Simulation summary

Nb15Ru (space group Pm-3m, cubic), neutral niobium vacancy (V_Nb) (site 2 of 4), 32-site supercell
functional: r2SCAN+D3(BJ)
DOS within ~0.4 eV of E_F: 1.048 states/eV per atom

NaInSe2 (space group R-3m, rhombohedral), mercury on the indium site (Hg_In), 1 in every 7 substituted
functional: PET-OMat-S (machine-learned potential)
substitutional energy: 1.8 eV

(0 0 1) ScZr8 surface (space group I4/mmm, tetragonal), d_slab = 6.6 Å
functional: DFT (r2SCAN)
surface energy per unit area: 1.5 J/m^2

α-Sn (space group Fd-3m), Ca substituting for Sn, 1 in 32
functional: hybrid DFT (HSE06)
substitutional energy: 1.4 eV

NbMoCN (space group P-6m2), Mn substituting for Mo, 1 in 8
functional: PET-OMat-S (machine-learned potential)
substitutional energy: 0.7 eV

In2TaNbO8 (space group C2, monoclinic)
functional: DFT (LDA)
remark: doubtful: it includes the strain energy of another functional's geometry
formation energy per atom: -2.7 eV/atom

La4Zn2In (space group R-3m), (0001) surface, 8.4 Å film
functional: hybrid DFT (HSE06)
electron work function: 2.3 eV

A15 V3Sb (space group Pm-3n), Pb substituting for Sb, 1 in 8
functional: rev-vdW-DF2
remark: doubtful: it includes the strain energy of another functional's geometry
substitutional energy: 1.8 eV

KFeSSe (space group P2), neutral Fe vacancy (site 2 of 2), 48-atom cell, from the pure elements
functional: DFT-PBEsol
remark: doubtful
E_form: 2.5 eV

KAcSeTe (space group R3m, rhombohedral)
functional: SG4
m_e*: 0.53 m0

MgVI4 (space group P2/m), sheet, 1 layer
functional: rVV10
calculated band-gap energy: 1.3 eV

Y6TaNbO14 (space group C2/m, monoclinic), neutral oxygen vacancy (V_O) (site 2 of 5), 44-site supercell
functional: DD-PBE0
calculated largest energy gap near the Fermi level: 2.753 eV
calculated E_LUMO − E_HOMO: 2.546 eV

Ir3Ni, (100)-oriented slab, t ≈ 8 Å, outermost Ir atoms replaced with Be
functional: DFT-PBEsol
mean NN distance: 2.241 angstrom
distance between the outermost atomic planes: 5.064 angstrom
minimum distance d_min from a substitution site to any atom in the rest of the slab: 2.169 angstrom

BaAu2 (space group I41/amd), (100) surface, 8.9 Å film
functional: hybrid DFT (HSE06)
electron work function: 3.0 eV

SrIrRhO6 (space group P312, trigonal)
functional: TPSS
remark: doubtful: it includes the strain energy of another functional's geometry
E_mix (ref. SrIr2O6 and SrRh2O6, both P-31m): -25.71 meV atom⁻¹

(1 0 0) VWMoGe6 surface (space group Fmm2, orthorhombic), d_slab = 7.0 Å
functional: WC
electron work function: 4.3 eV